Simulation summary

When the reaction Ir(CH3NC(CH2)NCH3)* → Ir* + CH3NC(CH2)NCH3* on Si-terminated IrSi(011) (axes b < a < c) is calculated with harmonic transition-state theory on optB88-vdW//rev-vdW-DF2 (remark: the same calculation in rev-vdW-DF2 missed its lab check on barriers), the log₁₀ of the forward rate constant k_f (s⁻¹) at 200 °C is -0.2, the log₁₀ of the forward rate constant k_f (s⁻¹) at 300 °C is 2.2, the log₁₀ of the forward rate constant k_f (s⁻¹) at 400 °C is 3.8 and the log10 of the reverse rate constant in s⁻¹ at 300 °C, per site at unit coverages is 8.9.